Relaxed structures from a DFT study of the etch step *RuF4 + *F → RuF5(g) (the Ru is an adatom, and takes F from the terrace) on Ru(10-10) with 1.1 F per nm² on its terrace

They can include metastable forms and reference structures, such as a clean host or a free molecule. Learned potentials proposed many of the starting structures, and made any amorphous part.

A slab (5 F and 65 Ru atoms), relaxed in r2SCAN+rVV10 with the first 32 atoms held:
70
Lattice="10.788 0 0 -5.394 8.5036 0 0 0 22.5" pbc="T T F"
Ru 0 1.063 6
Ru 2.697 1.063 6
Ru 5.394 1.063 6
Ru 8.091 1.063 6
Ru -2.697 5.315 6
Ru 0 5.315 6
Ru 2.697 5.315 6
Ru 5.394 5.315 6
Ru -1.349 3.189 6.779
Ru 1.349 3.189 6.779
Ru 4.046 3.189 6.779
Ru 6.743 3.189 6.779
Ru -4.045 7.441 6.779
Ru -1.348 7.441 6.779
Ru 1.349 7.441 6.779
Ru 4.046 7.441 6.779
Ru 1.349 1.063 8.336
Ru 4.045 1.063 8.336
Ru 6.743 1.063 8.336
Ru 9.44 1.063 8.336
Ru -1.349 5.315 8.336
Ru 1.349 5.315 8.336
Ru 4.046 5.315 8.336
Ru 6.743 5.315 8.336
Ru 0 3.189 9.114
Ru 2.697 3.189 9.114
Ru 5.394 3.189 9.114
Ru 8.091 3.189 9.114
Ru -2.697 7.441 9.114
Ru 0 7.441 9.114
Ru 2.697 7.441 9.114
Ru 5.394 7.441 9.114
Ru -0.004 1.069 10.695
Ru 2.699 1.058 10.694
Ru 5.402 1.059 10.693
Ru 8.092 1.063 10.711
Ru -2.694 5.308 10.702
Ru 0.006 5.322 10.704
Ru 2.697 5.315 10.707
Ru 5.388 5.316 10.706
Ru -1.339 3.194 11.487
Ru 1.331 3.187 11.467
Ru 4.063 3.178 11.466
Ru 6.734 3.187 11.488
Ru -4.052 7.439 11.476
Ru -1.334 7.437 11.462
Ru 1.35 7.444 11.493
Ru 4.042 7.444 11.496
Ru 4.087 1.036 12.975
Ru 1.306 1.052 12.979
Ru 6.723 1.066 13.011
Ru 9.456 1.086 13.018
Ru -1.361 5.331 12.997
Ru 1.388 5.329 13.001
Ru 4 5.302 12.996
Ru 6.75 5.314 13.006
Ru 2.699 3.063 13.64
Ru 8.09 3.185 13.708
Ru 5.422 7.433 13.691
Ru -2.721 7.461 13.674
Ru 5.412 3.237 13.774
Ru -0.017 3.256 13.777
Ru -0.031 7.424 13.797
Ru 2.724 7.506 13.761
Ru 2.703 4.715 15.391
F 0.662 4.379 15.5
F 4.735 4.385 15.514
F 2.676 2.756 15.693
F 2.794 6.736 15.665
F -0.173 7.465 15.675

A slab (5 F and 65 Ru atoms), relaxed in r2SCAN+rVV10 with the first 32 atoms held:
70
Lattice="10.788 0 0 -5.394 8.5036 0 0 0 22.5" pbc="T T F"
Ru 0 1.063 6
Ru 2.697 1.063 6
Ru 5.394 1.063 6
Ru 8.091 1.063 6
Ru -2.697 5.315 6
Ru 0 5.315 6
Ru 2.697 5.315 6
Ru 5.394 5.315 6
Ru -1.349 3.189 6.779
Ru 1.349 3.189 6.779
Ru 4.046 3.189 6.779
Ru 6.743 3.189 6.779
Ru -4.045 7.441 6.779
Ru -1.348 7.441 6.779
Ru 1.349 7.441 6.779
Ru 4.046 7.441 6.779
Ru 1.349 1.063 8.336
Ru 4.045 1.063 8.336
Ru 6.743 1.063 8.336
Ru 9.44 1.063 8.336
Ru -1.349 5.315 8.336
Ru 1.349 5.315 8.336
Ru 4.046 5.315 8.336
Ru 6.743 5.315 8.336
Ru 0 3.189 9.114
Ru 2.697 3.189 9.114
Ru 5.394 3.189 9.114
Ru 8.091 3.189 9.114
Ru -2.697 7.441 9.114
Ru 0 7.441 9.114
Ru 2.697 7.441 9.114
Ru 5.394 7.441 9.114
Ru -0.003 1.07 10.693
Ru 2.699 1.059 10.693
Ru 5.401 1.062 10.691
Ru 8.091 1.063 10.709
Ru -2.693 5.308 10.7
Ru 0.007 5.323 10.702
Ru 2.696 5.315 10.704
Ru 5.388 5.317 10.702
Ru -1.34 3.193 11.485
Ru 1.332 3.187 11.467
Ru 4.063 3.179 11.466
Ru 6.734 3.187 11.487
Ru -4.052 7.438 11.476
Ru -1.335 7.439 11.461
Ru 1.349 7.444 11.491
Ru 4.043 7.442 11.494
Ru 4.087 1.035 12.972
Ru 1.306 1.054 12.976
Ru 6.722 1.059 13.006
Ru 9.458 1.081 13.013
Ru -1.361 5.331 12.992
Ru 1.389 5.326 12.998
Ru 4 5.302 12.995
Ru 6.751 5.314 12.999
Ru 2.698 3.064 13.64
Ru 8.09 3.182 13.711
Ru 5.42 7.435 13.693
Ru -2.722 7.454 13.676
Ru 5.409 3.248 13.775
Ru -0.013 3.26 13.776
Ru -0.026 7.436 13.794
Ru 2.724 7.507 13.758
Ru 2.701 4.718 15.39
F 0.661 4.376 15.503
F 4.731 4.396 15.521
F 2.68 2.759 15.692
F 2.799 6.739 15.663
F -0.158 7.402 15.674

A slab (5 F and 65 Ru atoms), relaxed in r2SCAN+rVV10 with the first 32 atoms held:
70
Lattice="10.788 0 0 -5.394 8.5036 0 0 0 22.5" pbc="T T F"
Ru 0 1.063 6
Ru 2.697 1.063 6
Ru 5.394 1.063 6
Ru 8.091 1.063 6
Ru -2.697 5.315 6
Ru 0 5.315 6
Ru 2.697 5.315 6
Ru 5.394 5.315 6
Ru -1.349 3.189 6.779
Ru 1.349 3.189 6.779
Ru 4.046 3.189 6.779
Ru 6.743 3.189 6.779
Ru -4.045 7.441 6.779
Ru -1.348 7.441 6.779
Ru 1.349 7.441 6.779
Ru 4.046 7.441 6.779
Ru 1.349 1.063 8.336
Ru 4.045 1.063 8.336
Ru 6.743 1.063 8.336
Ru 9.44 1.063 8.336
Ru -1.349 5.315 8.336
Ru 1.349 5.315 8.336
Ru 4.046 5.315 8.336
Ru 6.743 5.315 8.336
Ru 0 3.189 9.114
Ru 2.697 3.189 9.114
Ru 5.394 3.189 9.114
Ru 8.091 3.189 9.114
Ru -2.697 7.441 9.114
Ru 0 7.441 9.114
Ru 2.697 7.441 9.114
Ru 5.394 7.441 9.114
Ru 0 1.065 10.695
Ru 2.697 1.065 10.695
Ru 5.399 1.064 10.71
Ru 8.087 1.064 10.71
Ru -2.692 5.317 10.704
Ru 0 5.316 10.689
Ru 2.698 5.317 10.689
Ru 5.389 5.316 10.703
Ru -1.343 3.185 11.476
Ru 1.349 3.187 11.462
Ru 4.04 3.185 11.476
Ru 6.743 3.163 11.5
Ru -4.045 7.444 11.47
Ru -1.341 7.443 11.477
Ru 1.348 7.425 11.466
Ru 4.038 7.444 11.477
Ru 6.743 1.008 13.005
Ru 1.348 1.079 12.999
Ru 4.045 1.059 13
Ru 9.439 1.059 13
Ru -1.392 5.336 12.977
Ru 1.349 5.3 12.956
Ru 4.09 5.336 12.977
Ru 6.742 5.319 13.008
Ru 5.399 3.189 13.684
Ru 8.086 3.191 13.684
Ru -2.733 7.475 13.687
Ru 5.43 7.474 13.687
Ru -0.015 3.22 13.759
Ru 2.712 3.221 13.759
Ru -0.045 7.396 13.804
Ru 2.742 7.397 13.803
F 6.742 0.188 15.012
Ru 1.351 4.691 15.447
F 0.002 6.193 15.527
F 2.7 6.194 15.527
F 0.003 3.237 15.831
F 2.7 3.239 15.831

A molecule (5 F and 1 Ru atoms, net moment 1 μB), relaxed in r2SCAN+rVV10:
6
pbc="F F F"
Ru -0.109 0.049 0.069
F 1.31 -0.589 -0.83
F -1.027 -1.537 0.244
F 0.56 -0.188 1.764
F -1.15 0.453 -1.391
F 0.416 1.812 0.143

A slab (5 F and 65 Ru atoms), relaxed in r2SCAN+rVV10 with the first 32 atoms held:
70
Lattice="10.788 0 0 -5.394 8.5036 0 0 0 22.5" pbc="T T F"
Ru 0 1.063 6
Ru 2.697 1.063 6
Ru 5.394 1.063 6
Ru 8.091 1.063 6
Ru -2.697 5.315 6
Ru 0 5.315 6
Ru 2.697 5.315 6
Ru 5.394 5.315 6
Ru -1.349 3.189 6.779
Ru 1.349 3.189 6.779
Ru 4.046 3.189 6.779
Ru 6.743 3.189 6.779
Ru -4.045 7.441 6.779
Ru -1.348 7.441 6.779
Ru 1.349 7.441 6.779
Ru 4.046 7.441 6.779
Ru 1.349 1.063 8.336
Ru 4.045 1.063 8.336
Ru 6.743 1.063 8.336
Ru 9.44 1.063 8.336
Ru -1.349 5.315 8.336
Ru 1.349 5.315 8.336
Ru 4.046 5.315 8.336
Ru 6.743 5.315 8.336
Ru 0 3.189 9.114
Ru 2.697 3.189 9.114
Ru 5.394 3.189 9.114
Ru 8.091 3.189 9.114
Ru -2.697 7.441 9.114
Ru 0 7.441 9.114
Ru 2.697 7.441 9.114
Ru 5.394 7.441 9.114
Ru 0.003 1.066 10.702
Ru 2.701 1.071 10.705
Ru 5.39 1.07 10.705
Ru 8.088 1.066 10.702
Ru -2.702 5.316 10.705
Ru 0.006 5.316 10.705
Ru 2.696 5.317 10.69
Ru 5.395 5.317 10.69
Ru -1.348 3.169 11.495
Ru 1.358 3.178 11.484
Ru 4.046 3.193 11.464
Ru 6.734 3.178 11.484
Ru -4.047 7.438 11.475
Ru -1.348 7.44 11.479
Ru 1.351 7.438 11.474
Ru 4.046 7.438 11.468
Ru 4.046 5.317 12.946
Ru 1.336 1.038 13.009
Ru 6.755 1.038 13.009
Ru 9.439 1.003 13.004
Ru 4.046 1.092 13.01
Ru -1.348 5.31 13.013
Ru 1.307 5.308 12.98
Ru 6.785 5.308 12.98
Ru -0.013 3.176 13.688
Ru 8.104 3.177 13.688
Ru -2.669 7.465 13.686
Ru -0.028 7.465 13.686
Ru 2.692 3.252 13.77
Ru 5.399 3.251 13.769
Ru 2.673 7.43 13.767
Ru 5.418 7.429 13.766
Ru 4.045 4.736 15.503
F 2.702 6.292 15.473
F 5.388 6.292 15.473
F 2.703 3.257 15.814
F 5.388 3.258 15.814
F 4.045 5.079 17.351
